Within r²SCAN-D4//ωB97X-D3(BJ), gaseous Mo(CH3CH(CH3)O)(N(CH3)2)3 is found to have a singlet–triplet gap (E_T − E_S) of 21.1 kJ/mol.